transition-state theory on rev-vdW-DF2//r2SCAN+rVV10 gives the reaction Hf(NMe2)4 → C8H23HfN4* + H* (by C-H scission; Hf(NMe2)4 = tetrakis(dimethylamido)hafnium) at a full inhibitor layer of aniline (bound by aniline → C6H6N* + H*; 3.6 per nm²), less one molecule per cell, on clean CoSi2(111) surface with Si-Co-Si trilayer termination (1.10 nm² cell, gas at 10 Pa) (remark: not checked against measurements; an unconfirmed saddle; with estimated vibrations) a log10 of the first-order rate constant for reaction of the adsorbed species, in s⁻¹, at 250 °C of -2.6.

rev-vdW-DF2//r2SCAN+rVV10 gives the reaction C3H9Si* → CH3* + C2H6Si* at a full inhibitor layer of (dimethylamino)trimethylsilane (bound by SiMe3(NMe2) → SiC3H9* + C2H6N*; 1.3 per nm²) on bare C54-phase TiSi2(001) (1.57 nm² cell) (remark: r2SCAN+rVV10 missed its lab check on layers' densities and losses; the products may lie far above their lowest places; the slab has a lower form) a reaction energy ΔE, products in the adsorbed state of 0.55 eV.